the gas-phase reaction [Li(NMe2)]2 → 2 Li(NMe2) was studied in a collision-limit estimate on PBE0-D3(BJ) (remark: not checked against measurements), where its upper bound on log10(k∞/s⁻¹) at 200 °C equals -7.6, its upper bound on log10(k∞/s⁻¹) at 300 °C equals -3.0 and its upper bound on log10(k∞/s⁻¹) at 400 °C equals 0.2.

the gas-phase dissociative ionization e⁻ + CF3CF2CHF2 → n-C3F7⁺ + H + 2 e⁻ (parent molecule: 1,1,1,2,2,3,3-heptafluoropropane) was studied in B2GP-PLYP-D3(BJ)//ωB97X-D3(BJ) (remark: this method's mean absolute error is over its lab check's limit), where its thermodynamic energy threshold E_thr at 0 K equals 13.44 eV.

Substitutional B on the In site at the (111) intrinsic stacking fault in indium monoarsenide (InAs) (No. 216) (charge 0, relative to its site in the bulk) was studied in HSE06 on r²SCAN geometries (VASP) (remark: not checked against measurements), where its relative energy of the site with local hexagonal stacking 0.4 Å from the fault midplane on the cation-face side equals 0.027 eV, its site energy E_site in hexagonal (ABA) stacking at a distance of 3.1 Å from the central plane of the fault in the anion-face direction equals 0.051 eV and its site energy ΔE in a cubic stacking environment, 4.0 Å from the centre of the planar defect towards the cation-terminated face equals -0.018 eV.

MoCl3* on Si-terminated Mo3Si(110) was studied in detailed balance with unit sticking on optB88-vdW//rev-vdW-DF2 (remark: the same calculation in rev-vdW-DF2 missed its lab check on binding energies), where its desorption rate constant at 200 °C, log10(k/s⁻¹) equals -24.4, its desorption rate constant at 300 °C, log10(k/s⁻¹) equals -17.0 and its desorption rate constant at 400 °C, log10(k/s⁻¹) equals -11.8.

the exchange reaction HfI4(g) + Al(CH3)2Cl(g) → HfClI3(g) + Al(CH3)2I(g) was studied in collision-limit rate theory on PBE0-D3(BJ)//ωB97X-D3(BJ) (remark: not checked against measurements; no saddle was found, and the real rate may be far lower), where its upper limit to log₁₀ k at 100 °C (high-pressure limit, k in cm³ molecule⁻¹ s⁻¹) equals -9.6, its upper limit to log₁₀ k at 200 °C (high-pressure limit, k in cm³ molecule⁻¹ s⁻¹) equals -9.6, its upper limit to log₁₀ k at 300 °C (high-pressure limit, k in cm³ molecule⁻¹ s⁻¹) equals -9.6 and its upper limit to log₁₀ k at 400 °C (high-pressure limit, k in cm³ molecule⁻¹ s⁻¹) equals -9.5.

A free-standing 1.15 nm thick (100) film of ZrN (Fm-3m) (5 atomic layers) was studied in r2SCAN, where its relaxed interlayer distance between layers 1 and 2 from the top equals 2.269 angstrom, its relaxed interlayer distance between layers 2 and 3 from the top equals 2.292 angstrom and its relaxed interlayer distance between layers 3 and 4 from the top equals 2.292 angstrom.

Within r2SCAN, an O atom (bonded to 1 In, 1 Ga and 1 Zn; 2.75 Å from the defect) at an O vacancy holding two H (charge 0; as two H on metals; the missing O was bonded to 2 In, 1 Ga and 1 Zn; nearest metals Ga at 1.7 Å, Zn at 2.0 Å, In at 2.2 Å, In at 2.6 Å and Zn at 3.3 Å) in melt-quenched amorphous InGaZnO4 (quench rate 3 K/ps) (remark: such values missed their lab check; a learned potential made the glass) is found to have a C_Q(¹⁷O) of 5.60 MHz and an EFG asymmetry parameter η of 0.81.

the reaction CH3OH* + F* → CH3O* + HF* on Rh(111) was studied in harmonic transition-state theory on r²SCAN+rVV10//rev-vdW-DF2 (remark: the same calculation in rev-vdW-DF2 missed its lab check on barriers; the slab's lower magnetic state isn't used), where its log10 of the site-normalized backward rate constant in s⁻¹ at unit coverages, 300 °C equals 11.9.